| formula | system | method | remark | result |
|---|---|---|---|---|
| outward migration of atomic carbon at the scandium-terminated (010) surface of ScSi | axes c < a < b, 1.7 C atoms/nm², from its most stable site up to 2.15 Å deep to that on the surface | BEEF-vdW + harmonic transition-state theory on rescaled rev-vdW-DF2 geometries and vibrations | not checked against measurements; a host atom moved far off its site; run without spin, though it may be magnetic | lg(k/s⁻¹) at 200 °C -1.3; lg(k/s⁻¹) at 300 °C 1.1; lg(k/s⁻¹) at 400 °C 2.8 |
| aminated monoclinic HfO2(001), with 3.8 bridging NH2 and 3.8 bridging OH per nm² | etch step *Hf + *OH + HF(g) + H2O(g) → *Hf-F + H2O(g) + H2O(g) (HF turning OH into H2O, with H2O as the proton's relay), 1.06 nm² cell | r²SCAN+rVV10 | not checked against measurements; a barrierless path may exist; a higher saddle may lie on the way; other bonds change too; the path doesn't form the gaseous product; the surface is metastable, as it has a lower form | max_(i<j) (E_j − E_i) along the reaction path, including desorption 1.67 eV |
| a-InGaZnO4 (cooling rate 270 K/ps) | O atom (bonded to 2 In and 2 Ga; to 2 In, 1 Ga and 1 Zn without the defect; 3.94 Å from the defect) at an O vacancy with one H 3.0 Å away (charge -1; as H on metal; the missing O was bonded to 1 In, 1 Ga and 1 Zn; the metals nearest to the vacant site are Zn at 1.6 Å, In at 2.0 Å, Ga at 2.5 Å, Zn at 3.1 Å and Zn at 3.5 Å) | HSE06 on r²SCAN geometries | such values missed their lab check; a learned potential made the glass; it may ionize in a larger cell; metals trap two of the electrons, and in HSE06 such forms are almost never as stable as charge +1; includes a lasting rearrangement of the glass | electric quadrupole coupling constant C_Q of the O-17 nucleus 1.39 MHz |
| amorphous ternary oxide containing indium and gallium in a mole ratio of 1 to 5 | Ga atom (bonded to 4 O; 3.48 Å from the defect) at interstitial H (charge -1; as H on metal; nearest metals Ga at 1.5 Å, In at 2.5 Å, Ga at 2.8 Å, Ga at 2.9 Å and Ga at 3.2 Å) | LAK on r²SCAN geometries | such values missed their lab check; a learned potential made the glass; usually not the lowest form at this charge | ⁷¹Ga QCC (C_Q) 11.7 MHz |